DFT results

formula & symmetry & system & method & energy of formation [eV] \\
\hline
TiTaSi$_4$ & Amm2 & neutral Si-site vacancy (VSi) (site 3 of 4), vs. pure elements, 30 atoms/cell & GGA-PBEsol & 0.5 \\